Simulation summary

Compound; System; Method; Remark; net Bader charge of the reacting W atom at the TS [e]; net Bader charge of the reacting C atom at the TS [e]; net Bader charge of the reacting H atom at the TS [e]
bare W(110) slab; "reaction Ru(EtCp)2 → C14H17Ru* + H* (by C-H scission; Ru(EtCp)2 = bis(ethylcyclopentadienyl)ruthenium) at a full inhibitor layer of butanethiol (bound by BuSH → C4H9S* + ½ H2; 6.1 per nm²), less one molecule per cell,, in-plane cell area 1.48 nm²"; r²SCAN+rVV10; "an unconfirmed saddle; the reference layer relaxed to a lower form"; 0.29; -0.22; -0.20